DFT results

formula & space group & experiment & method & theoretical band gap [eV] \\
\hline
Tl$_2$SnS$_3$ & Pnma & Tl2SnS3 (C2/m): band gap = 1.44 eV (indirect) & r2SCAN & 1.26 \\
Ba$_4$CoNbO$_8$ & Cmmm & - & r2SCAN+U & 1.77 \\
Ba$_2$CaPoO$_6$ & C2/m & - & r2SCANh & 3.29 \\
tetragonal LaC2 & I4/mmm & band gap = 0 eV (tI6 (CaC2 type), a metal, no gap) & PBE & 0.00 \\